Computed values

Compound & Space group & System & Functional & Calculated band gap E$_{g}$ [eV] \\
\hline
CdZn2In2O6 & R3m & +3% biaxial strain in the (11-20) plane, other dimensions held & DSH & 2.65 \\
SnCaSr & Pnma, orthorhombic & - & HSE06 & 0.68 \\
Pt$_{3}$Ti$_{3}$Ge$_{2}$Si & I$\bar{4}$m2, tetragonal & - & r²SCAN & 1.09 \\
CuFe$_{3}$ & I4/mmm, tetragonal & - & r²SCAN & 0.00 \\